Within DFT-PBEsol, HfMn5O6 [P-6] (remark: not the ground state) is found to have an average DOS within approximately ±0.4 eV of the Fermi level of 0.708 states/eV per atom, a spin polarization near E_F of 28.73 %, a largest on-site spin moment of 4.008 Bohr magnetons and a ΔE_mix vs. P-62m HfO and P-62m MnO of -97.39 meV per atom.
Neutral Ti_Nb (next to 8 Nb) in TiTa2Nb5 [I4/mmm] (32 atoms per supercell) was studied in DFT-PBEsol, where its average DOS within approximately ±0.4 eV of the Fermi level equals 1.518 states/eV per atom.
Within DFT-HSE06, Pd_Co in SrLaCoH6 [F-43m] (1 in every 8 substituted) (remark: doubtful: the cell isn't fully relaxed) is found to have an average DOS within approximately ±0.4 eV of the Fermi level of 0.038 states/eV per atom, a spin polarization near E_F of 98.52 %, a net μ_spin per cell of 13 Bohr magnetons and a largest on-site spin moment of 1.639 Bohr magnetons.
Pb_Ga in URhGa [P-62m] (16.7% Pb substitution) was studied in DFT-PBEsol, where its average DOS within approximately ±0.4 eV of the Fermi level equals 1.734 states/eV per atom, its spin polarization near E_F equals 57.26 %, its net μ_spin per cell equals 10.16 Bohr magnetons and its largest on-site spin moment equals 1.516 Bohr magnetons.
Ti_Sc in Sc2FeCo3 [R-3m] (1 in every 8 substituted) was studied in DFT-PBEsol, where its average DOS within approximately ±0.4 eV of the Fermi level equals 1.097 states/eV per atom, its spin polarization near E_F equals -21.67 %, its net μ_spin per cell equals 12.57 Bohr magnetons and its largest on-site spin moment equals 1.849 Bohr magnetons.
Within DFT-r2SCAN, vanadium replacing Ti in TiNb2Ga4 [I4/mmm] (1 in every 4 substituted) is found to have an average DOS within approximately ±0.4 eV of the Fermi level of 0.404 states/eV per atom, a spin polarization near E_F of 7.07 %, a net μ_spin per cell of 1.436 Bohr magnetons and a largest on-site spin moment of 2.393 Bohr magnetons.
Within r2SCAN+D3(BJ), Sc6Se2S3 [C2/m] is found to have an average DOS within approximately ±0.4 eV of the Fermi level of 0.523 states/eV per atom.
Neutral La_i in SrLa2Bi9 [P4/mmm] (24 atoms per supercell) was studied in DFT-HSE06 (remark: doubtful), where its average DOS within approximately ±0.4 eV of the Fermi level equals 0.390 states/eV per atom.
Within rev-vdW-DF2, ZrHfS3Te [Cm] is found to have an average DOS within approximately ±0.4 eV of the Fermi level of 0.204 states/eV per atom.
Within HISS, Hf5C4N [C2/m] is found to have an average DOS within approximately ±0.4 eV of the Fermi level of 0.112 states/eV per atom.
Neutral V_Zn (next to 8 La, 2 Pt and 4 Zn) in La6PtZn5 [C2/m] (36 atoms per supercell) was studied in r2SCAN+D3(BJ), where its average DOS within approximately ±0.4 eV of the Fermi level equals 0.821 states/eV per atom.
RhNi3Se8 [P-3m1] was studied in r2SCAN+rVV10, where its average DOS within approximately ±0.4 eV of the Fermi level equals 0.368 states/eV per atom.
CaRuBN [P4/nmm] was studied in r2SCAN+rVV10, where its average DOS within approximately ±0.4 eV of the Fermi level equals 0.472 states/eV per atom.
Within DFT-HSE06, Pb_Al in Pd3Al [I4/mcm] (1 in every 8 substituted) is found to have an average DOS within approximately ±0.4 eV of the Fermi level of 0.323 states/eV per atom.
Ba2CaLaTe4 [P2/m] was studied in DFT-HSE06, where its average DOS within approximately ±0.4 eV of the Fermi level equals 0.279 states/eV per atom, its shear modulus (VRH average) equals 21.90 GPa, its polycrystalline Young's modulus (Hill) equals 55.29 GPa, its VRH Poisson's ratio equals 0.263, its longitudinal sound speed in the polycrystalline material equals 3.580 km/s and its S-wave velocity of the polycrystalline material equals 2.031 km/s.
Within rVV10, Sb substituting for Te (site 2 of 2) in Pt2SSe2Te [Cm] (16.7% Sb) is found to have an average DOS within approximately ±0.4 eV of the Fermi level of 0.277 states/eV per atom.
Nb3Rh7 [P-1] was studied in HISS, where its average DOS within approximately ±0.4 eV of the Fermi level equals 0.458 states/eV per atom.
Within DFT-r2SCAN, Cd_Pt in fluorite-type platinum dialuminide [Fm-3m] (1 in every 16 substituted) is found to have an average DOS within approximately ±0.4 eV of the Fermi level of 0.353 states/eV per atom.
Neutral V_Sc in Li2ScMnSe4 [P2/m] (32 atoms per supercell) was studied in DFT-PBEsol, where its average DOS within approximately ±0.4 eV of the Fermi level equals 0.335 states/eV per atom, its spin polarization near E_F equals 51.75 %, its net μ_spin per cell equals 13.1 Bohr magnetons and its largest on-site spin moment equals 3.268 Bohr magnetons.
Within MN12-L, Ba3Zn4Ga2 [C2/m] is found to have an average DOS within approximately ±0.4 eV of the Fermi level of 0.922 states/eV per atom.
Within BEEF-vdW, C_O in LaYSbO2 [I4mm] (1 in every 10 substituted) is found to have an average DOS within approximately ±0.4 eV of the Fermi level of 0.358 states/eV per atom.
LaSc2NO2 [P-3m1] was studied in DFT (LDA), where its average DOS within approximately ±0.4 eV of the Fermi level equals 0.225 states/eV per atom.
Within r2SCAN+SOC, neutral V_N (next to 1 Al and 3 Ga) in GaAl3N3As [P3m1] (32 atoms per supercell) is found to have an average DOS within approximately ±0.4 eV of the Fermi level of 0.122 states/eV per atom.
Within DFT-r2SCAN, CuNi2GeO6 [R3] (remark: doubtful) is found to have an average DOS within approximately ±0.4 eV of the Fermi level of 0.302 states/eV per atom, a spin polarization near E_F of 99.51 % and a largest on-site spin moment of 1.431 Bohr magnetons.
U2CuAuSn2 [P-6m2] was studied in DFT-HSE06, where its average DOS within approximately ±0.4 eV of the Fermi level equals 0.479 states/eV per atom, its spin polarization near E_F equals 11.64 % and its largest on-site spin moment equals 2.549 Bohr magnetons.
Pd substituting for In in Nb3In [Pm-3n] (1 in 8) was studied in r2SCAN+rVV10, where its average DOS within approximately ±0.4 eV of the Fermi level equals 1.167 states/eV per atom.
Within optB86b-vdW, TiSnSe4 [P-1] (remark: doubtful: the cell's symmetry or starting geometry may have kept it from a lower structure) is found to have an average DOS within approximately ±0.4 eV of the Fermi level of 0.373 states/eV per atom.
Within HISS, S substituting for N in Ti3Zn3N [Fd-3m] (1 in 4) is found to have an average DOS within approximately ±0.4 eV of the Fermi level of 0.469 states/eV per atom.
Within r2SCAN+rVV10, N_O in Hf3ZrO [Pm-3m] (25% N substitution) is found to have an average DOS within approximately ±0.4 eV of the Fermi level of 0.681 states/eV per atom.
Within rVV10, As_Se (site 3 of 6) in NbWMoSe6 [Cm] (1 in every 18 substituted) is found to have an average DOS within approximately ±0.4 eV of the Fermi level of 0.447 states/eV per atom.
Within r2SCAN+SOC, neutral V_Pt (next to 12 Pt) in Pt7Sn [Fm-3m] (32 atoms per supercell) is found to have an average DOS within approximately ±0.4 eV of the Fermi level of 0.928 states/eV per atom.
Neutral P_Al in Ga3AlP2Sb2 [P3m1] (32 atoms per supercell) was studied in DFT-PBEsol, where its average DOS within approximately ±0.4 eV of the Fermi level equals 0.207 states/eV per atom.